DFT results

| compound | symmetry | case | method | remark | result |
|---|---|---|---|---|---|
| Y3Sc4N7 | R-3m | Zr substituting for Y (site 1 of 2), 1 in 9 | AM05 | doubtful: it includes the strain energy of another functional's geometry | substitution energy -1.04 eV |
| tetragonal MnFe3(100) | I4/mmm, #139 | slab thickness = 3.4 Å | DFT-r2SCAN | - | magnetic moment per atom 3.14 Bohr magnetons per atom |